trigonal magnesium orthosilicate (P-3m1, trigonal) (under uniaxial strain of +1% in the [0001] direction) was studied in GGA-PBEsol, where its a equals 5.933 angstrom, its c equals 4.838 angstrom, its mass density equals 3.168 g/cm³, its average nearest-neighbour interatomic distance equals 1.778 angstrom, its shortest Si–neighbor distance in the first coordination shell equals 1.629 angstrom and its distance from silicon to the furthest atom in its first coordination sphere equals 1.665 angstrom. When unstrained Mg2SiO4 (olivine, Pnma) is measured, the density is 3.21 g/cm³.
rhombohedral Cs2GeCl3I3 (R3m, rhombohedral) was studied in GGA-PBEsol, where its a equals 7.829 angstrom, its c equals 18.61 angstrom, its mass density equals 4.164 g/cm³, its average nearest-neighbour interatomic distance equals 2.783 angstrom, its shortest Ge–neighbor distance in the first coordination shell equals 2.312 angstrom and its distance from germanium to the furthest atom in its first coordination sphere equals 2.312 angstrom.
trigonal ordered GaSe0.25S0.75 (P3m1, trigonal) ((0001) in-plane biaxial strain of -1.6%) was studied in PBE+D3(BJ), where its a equals 3.576 angstrom, its c equals 15.66 angstrom, its mass density equals 4.347 g/cm³, its average nearest-neighbour interatomic distance equals 2.359 angstrom, its shortest Ga–neighbor distance in the first coordination shell equals 2.336 angstrom and its distance from gallium to the furthest atom in its first coordination sphere equals 2.446 angstrom.
orthorhombic La2Ag3Cu3Al4 (Amm2, orthorhombic) was studied in r2SCAN meta-GGA, where its a equals 8.660 angstrom, its unit-cell parameter b equals 5.418 angstrom, its c equals 9.485 angstrom, its mass density equals 6.716 g/cm³, its average nearest-neighbour interatomic distance equals 2.704 angstrom and its shortest Ag–neighbor distance in the first coordination shell equals 2.657 angstrom.
rhombohedral GaBAsSb (R3m, rhombohedral) was studied in DFT-LDA, where its a equals 3.269 angstrom, its c equals 24.77 angstrom, its mass density equals 6.023 g/cm³, its average nearest-neighbour interatomic distance equals 2.233 angstrom, its shortest As–neighbor distance in the first coordination shell equals 1.996 angstrom and its distance from arsenic to the furthest atom in its first coordination sphere equals 1.996 angstrom.
monoclinic La2VFeO6 (P21/c, monoclinic) was studied in PBE+U, where its a equals 5.574 angstrom, its unit-cell parameter b equals 5.679 angstrom, its c equals 9.690 angstrom and its β angle of the conventional unit cell equals 125.1 deg.
AlP2N3 (C2/m) (-1% biaxial strain in the (001) plane) was studied in rev-vdW-DF2, where its a equals 13.52 angstrom, its unit-cell parameter b equals 3.125 angstrom, its c equals 8.096 angstrom, its mass density equals 3.001 g/cm³, its average nearest-neighbour interatomic distance equals 1.716 angstrom and its shortest N–neighbor distance in the first coordination shell equals 1.657 angstrom.
hexagonal sodium arsenide (P63/mmc, hexagonal) was studied in GGA-PBEsol, where its a equals 5.043 angstrom, its c equals 8.977 angstrom, its mass density equals 2.417 g/cm³ and its average nearest-neighbour interatomic distance equals 2.938 angstrom. Experimentally, Na3As (P63/mmc) has a = 5.098, c = 9 Å (AsNa3 type (hP8)) and a density of 2.37 g/cm³ (Na3As type, X-ray density).
hexagonal ordered TiSi0.5Ge0.5 (P-6m2, hexagonal) ((11-20) in-plane biaxial strain of +2%) was studied in GGA-PBEsol, where its a equals 3.502 angstrom, its c equals 6.595 angstrom, its mass density equals 4.781 g/cm³, its average nearest-neighbour interatomic distance equals 2.574 angstrom, its shortest Ti–neighbor distance in the first coordination shell equals 2.561 angstrom and its distance from titanium to the furthest atom in its first coordination sphere equals 2.620 angstrom.
Within GGA-PBEsol, orthorhombic CuSnO2 (Imma, orthorhombic) ((100) in-plane biaxial strain of -1%) is found to have an a of 5.346 angstrom, a unit-cell parameter b of 5.356 angstrom, a c of 9.179 angstrom, a mass density of 5.415 g/cm³, an average nearest-neighbour interatomic distance of 2.003 angstrom and a shortest O–neighbor distance in the first coordination shell of 1.927 angstrom.
trigonal TiNbAlC (P-3m1, trigonal) was studied in GGA-PBE, where its a equals 3.092 angstrom, its c equals 13.87 angstrom, its mass density equals 5.200 g/cm³, its average nearest-neighbour interatomic distance equals 2.332 angstrom, its shortest Nb–neighbor distance in the first coordination shell equals 2.176 angstrom and its distance from niobium to the furthest atom in its first coordination sphere equals 2.176 angstrom.
trigonal Cd2AsCl (P3m1, trigonal) (under uniaxial strain of +2% in the [0001] direction) was studied in GGA-PBEsol, where its a equals 4.419 angstrom, its c equals 6.892 angstrom, its mass density equals 4.776 g/cm³, its average nearest-neighbour interatomic distance equals 2.606 angstrom, its shortest Cd–neighbor distance in the first coordination shell equals 2.540 angstrom and its distance from cadmium to the furthest atom in its first coordination sphere equals 2.781 angstrom.
FeCu3Co4Mn4Ni4 (I4mm) was studied in GGA-PBE, where its a equals 5.766 angstrom, its c equals 11.13 angstrom, its mass density equals 8.410 g/cm³, its average nearest-neighbour interatomic distance equals 2.446 angstrom, its shortest Co–neighbor distance in the first coordination shell equals 2.417 angstrom and its distance from cobalt to the furthest atom in its first coordination sphere equals 2.931 angstrom.
IrNiSi4 (R-3m) (at 2.5 GPa) was studied in GGA-PBEsol, where its a equals 3.903 angstrom, its c equals 19.15 angstrom, its mass density equals 7.163 g/cm³, its average nearest-neighbour interatomic distance equals 2.354 angstrom and its mean distance between the iridium site and the 8 closest atoms equals 2.424 angstrom.
tetragonal La3Ti2N3O4 (I-4m2, tetragonal) (external pressure of 8 GPa) was studied in GGA-PBEsol, where its a equals 3.854 angstrom, its c equals 20.25 angstrom, its mass density equals 6.827 g/cm³ and its average nearest-neighbour interatomic distance equals 2.104 angstrom.
monoclinic HfGe2Si3N8 (C2, monoclinic) ((001) in-plane biaxial strain of -3%) was studied in r2SCAN meta-GGA, where its a equals 9.264 angstrom, its unit-cell parameter b equals 6.438 angstrom, its c equals 6.467 angstrom, its mass density equals 5.928 g/cm³, its average nearest-neighbour interatomic distance equals 1.747 angstrom and its shortest Si–neighbor distance in the first coordination shell equals 1.685 angstrom.